Simulation summary

Formula	Symmetry	Case	Method	Remark	E_vac − E_VBM [eV]
PbSnO2	R3m	(11-20) surface, 7.6 Å film	DFT (LDA)	-	4.9
Sb2OS2	#129	two-dimensional structure, 1-layer-thick film	PBE+D3(BJ)	-	4.4
MgZn2O3	#44	(010) surface, d_slab = 9.7 Å	DFT (PBE)	-	6.2
MgCdZn3S5	R3m	(11-20) surface, 5.8 Å film	revPBE+D3(BJ)	-	5.8
trigonal LiNbO3	-	(11-20) surface, d_slab = 10.1 Å	DFT (LDA)	-	7.3
SnBiSbTe4	-	sheet	HSEsol	doubtful	5.5
Al2TeSe	-	two-dimensional structure	DFT (r2SCAN)	doubtful	5.6
Hf2ZrSe6	C2/m	sheet, 2 layers	PBE+D3(BJ)	-	5.4